First-principles data

formula; symmetry; theory; average distance from the Fe site to its 9 nearest neighbors [angstrom]
monoclinic FeZr2Ge; P2_1/m; r²SCAN; 2.702